First-principles data

La on Ti's site in amorphous TiSi, mean over sites by DFT-r2SCAN (remark: not checked against measurements; a learned potential made the glass; some hops differ from the host atom's; sites were chosen for an easy hop of the host's atom) -> attractive interaction energy with a neighbouring Ti vacancy (negative if repulsive) 0.96 eV